| Crystal | Space group | Case | Method | Mean nearest-neighbour (NN) spacing [Å] | Geometric slab thickness excluding atomic radii [Å] | min. internuclear distance [Å] |
|---|---|---|---|---|---|---|
| tetragonal Sc$_3$GeN | P4/mbm | (100) face, 6.1 Å thick film | r2SCAN | 2.262 | 5.406 | 2.041 |